First-principles data

crystal  space group  case  functional  work function φ [eV]
tetragonal La2MgC4 (lanthanum magnesium carbide)  P4/mbm  (102) surface plane  r2SCAN meta-GGA  2.51
CdAlGe3Si3AsS  R3m  (11-20) surface  r2SCAN meta-GGA  4.79